Simulation summary

Within DFT (r2SCAN), Al2SnSe (I-42d) is found to have a m*_DOS,e of 0.57 mₑ, a hole DOS mass of 5.24 mₑ, a closest approach in energy of the next band to the lowest conduction band in the vicinity of the CBM of 0.00 eV, a lightest principal electron mass of 0.31 mₑ, an electron effective mass in the heaviest direction of 0.41 mₑ and a splitting between the spin-up and spin-down conduction band minima of 0.00 eV. Ta2P4O15 (P21) was studied in an optimally tuned hybrid with spin-orbit coupling, where its calculated energy band gap equals 7.3 eV. Within DFT (r2SCAN), SrSi2O5 (Cmce) is found to have a shear elastic modulus of 82.6 GPa and a modulus of elasticity in tension of 207 GPa. Within DFT (r2SCAN), a (112) slab of W3Ta4 (I4/mmm) is found to have an E_surf of 3.1 J m⁻². Within DFT (r2SCAN), BaOTe (P4/nmm) (no spin) is found to have a ρ of 5.70 g/cc and an atomisation energy per atom of 4.11 eV per atom. A (310) slab of BeCd3Te4 (P-43m) was studied in r²SCAN+rVV10 (remark: perhaps lowered by a distortion), where its E_surf equals 0.5 J m⁻². CuInI4 (I-4) was studied in r²SCAN+rVV10, where its V/N equals 37 Å³ per atom. Within hybrid DFT (HSE06), NdP3O9 (C2221) (remark: without spin-orbit coupling) is found to have a Nv*K* (electrons, HSE06) of 0.9, a HSE06 conduction-band effective mass in the light-mass direction of 0.56 mₑ, a me* (HSE06, heaviest direction) of 0.71 mₑ, a minimum vertical separation between the two lowest conduction bands near the CBM (HSE06) of 0.02 eV, an assured electron Fermi-surface complexity factor Nv*K* at the HSE06 level of 0.9 and an assured electron density-of-states effective mass (HSE06) of 0.56 mₑ.